DFT results

* Mg impurity in a Σ5(001) twist boundary of FCC Cu, substituting for Cu, 1.56 solute atoms per nm²: r2SCAN shortest Mg-Cu contact 2.66 angstrom, net Bader charge of the Mg solute atom 1.59 e, grain boundary expansion relative to the clean boundary, measured along the boundary normal 0.07 angstrom